Calculations on B incorporated on the Ta sublattice (B_Ta) in ferroelectric strontium bismuth tantalate with HSE06 (remark: this charge state isn't settled) yield a nearest-neighbour distance dNN of B (neighbour: O), charge +1 of 1.43 angstrom, a B off-site displacement, q = +1 of 0.99 angstrom, a nearest-neighbour distance dNN of B (neighbour: O), charge -2 of 1.35 angstrom and a B off-site displacement, q = -2 of 1.26 angstrom.